Computed values

Q: What does DFT (r2SCAN) give for Sc2AsSe (space group R-3m)?
A: The crystal density is 4.94 g/cm^3, the formation energy with respect to competing phases is 6 meV per atom, the cohesive energy (E_coh) is 5.12 eV atom⁻¹ and the D(E_F) is 0.42 per eV per atom.

Q: What does r²SCAN+rVV10 give for the Sr-Ti-Zn compound SrTi4Zn (space group P-3m1) (spin-unpolarized)?
A: The crystal density is 4.10 g/cm^3, the cohesive energy (E_coh) is 3.91 eV atom⁻¹ and the D(E_F) is 0.835 per eV per atom.

Task: estimate the DFT (r2SCAN) result for Mo4AgB4Sb (space group C2221).
Answer: crystal density 8.27 g/cm^3, formation energy with respect to competing phases 75 meV per atom, cohesive energy (E_coh) 5.62 eV atom⁻¹ and D(E_F) 0.37 per eV per atom

Task: estimate the rev-vdW-DF2 result for gallium oxide (GaO) (space group P63/mmc).
Answer: crystal density 5.40 g/cm^3 and formation energy with respect to competing phases 140 meV per atom

Q: What does DFT (r2SCAN) give for calcium iridium silicide (CaIrSi) (space group P4/nmm)?
A: The crystal density is 7.33 g/cm^3, the formation energy with respect to competing phases is 34 meV per atom, the cohesive energy (E_coh) is 5.50 eV atom⁻¹ and the D(E_F) is 0.47 per eV per atom.

Task: estimate the DFT (r2SCAN) result for SrCa4O5 (space group C2/m).
Answer: crystal density 3.77 g/cm^3, formation energy with respect to competing phases 20 meV per atom and cohesive energy (E_coh) 5.58 eV atom⁻¹

Q: What does DFT (r2SCAN) give for Li2CaMgAl2N4 (space group P1)?
A: The crystal density is 2.87 g/cm^3, the formation energy with respect to competing phases is 63 meV per atom and the cohesive energy (E_coh) is 4.45 eV atom⁻¹.

Task: estimate the DFT (r2SCAN) result for Ag3TaO4 (space group P4122).
Answer: crystal density 8.39 g/cm^3, formation energy with respect to competing phases 50 meV per atom and cohesive energy (E_coh) 4.89 eV atom⁻¹

Task: estimate the DFT (r2SCAN) result for magnesium mercury aluminum selenide (Mg2HgAl2Se6) (space group C2).
Answer: crystal density 4.45 g/cm^3 and cohesive energy (E_coh) 3.43 eV atom⁻¹

Experiment gives Sc2S3 (Fddd) a density of 2.917 g/cm³ (x-ray) and a cohesive energy of 5.71 eV per atom (heats of formation).
Q: What does r²SCAN+rVV10 give for scandium sulfide (Sc2S3) (space group P21/m)?
A: The crystal density is 2.95 g/cm^3, the formation energy with respect to competing phases is 42 meV per atom and the cohesive energy (E_coh) is 5.70 eV atom⁻¹.

Task: estimate the r²SCAN+D4 result for Ag2Au (space group Cmcm).
Answer: crystal density 13.24 g/cm^3, formation energy with respect to competing phases 31 meV per atom and D(E_F) 0.24 per eV per atom

Q: What does DFT (r2SCAN) give for Ba2As7Br (space group P21/m)?
A: The crystal density is 4.93 g/cm^3, the formation energy with respect to competing phases is 7 meV per atom and the cohesive energy (E_coh) is 3.41 eV atom⁻¹.

Q: What does DFT (r2SCAN) give for praseodymium iridium mercury boride (PrIr4Hg2B2) (space group P-31m)?
A: The crystal density is 14.84 g/cm^3 and the D(E_F) is 0.382 per eV per atom.

Q: What does DFT (r2SCAN) give for KTi5O4Te2 (space group P4/mmm)?
A: The crystal density is 4.79 g/cm^3, the formation energy with respect to competing phases is 42 meV per atom, the cohesive energy (E_coh) is 5.55 eV atom⁻¹ and the D(E_F) is 0.51 per eV per atom.

Q: What does DFT (r2SCAN) give for Heusler Ru2VGa?
A: The crystal density is 10.06 g/cm^3, the formation energy with respect to competing phases is -145 meV per atom, the cohesive energy (E_coh) is 5.58 eV atom⁻¹ and the D(E_F) is 0.13 per eV per atom.

Task: estimate the DFT (r2SCAN) result for Ti8Ir4PtAu3Zn2 (space group Amm2).
Answer: crystal density 12.23 g/cm^3, formation energy with respect to competing phases 93 meV per atom, cohesive energy (E_coh) 5.35 eV atom⁻¹ and D(E_F) 0.57 per eV per atom

Task: estimate the DFT (r2SCAN) result for RbGaH3 (space group P21/c).
Answer: crystal density 2.81 g/cm^3, formation energy with respect to competing phases 12 meV per atom and cohesive energy (E_coh) 2.39 eV atom⁻¹

Task: estimate the DFT (r2SCAN) result for the Li-Ba-Pt compound Li8BaPt4 (space group I4/mmm).
Answer: crystal density 7.42 g/cm^3, formation energy with respect to competing phases 6 meV per atom, cohesive energy (E_coh) 3.40 eV atom⁻¹ and D(E_F) 0.30 per eV per atom

Q: What does DFT (r2SCAN) give for Cu2WTe4 (space group I-43m)?
A: The crystal density is 5.12 g/cm^3, the formation energy with respect to competing phases is 49 meV per atom and the cohesive energy (E_coh) is 3.60 eV atom⁻¹.

Task: estimate the DFT (r2SCAN) result for Ti4V2Ga2Ge4C3 (space group C2).
Answer: crystal density 6.08 g/cm^3, formation energy with respect to competing phases 114 meV per atom, cohesive energy (E_coh) 5.33 eV atom⁻¹ and D(E_F) 0.37 per eV per atom

Task: estimate the DFT (r2SCAN) result for hexagonal OsB.
Answer: crystal density 16.18 g/cm^3, cohesive energy (E_coh) 7.36 eV atom⁻¹ and D(E_F) 0.237 per eV per atom

Task: estimate the DFT (r2SCAN) result for tantalum ruthenium telluride (TaRuTe2) (space group P2/c).
Answer: crystal density 8.75 g/cm^3, formation energy with respect to competing phases 137 meV per atom, cohesive energy (E_coh) 4.98 eV atom⁻¹ and D(E_F) 0.38 per eV per atom

Experiment gives B2O3 (amorphous) a density of 1.8 g/cm³. Experiment gives B2O3 (phase not stated) a cohesive energy of 6.18 eV per atom.
Task: estimate the DFT (r2SCAN) result for B2O3 (space group R-3c).
Answer: crystal density 2.27 g/cm^3, formation energy with respect to competing phases 38 meV per atom and cohesive energy (E_coh) 6.69 eV atom⁻¹

Q: What does r²SCAN+rVV10 give for lithium calcium iridium arsenide (Li6Ca2Ir6As7) (space group P-6)?
A: The crystal density is 9.05 g/cm^3, the formation energy with respect to competing phases is 93 meV per atom, the cohesive energy (E_coh) is 4.48 eV atom⁻¹ and the D(E_F) is 0.40 per eV per atom.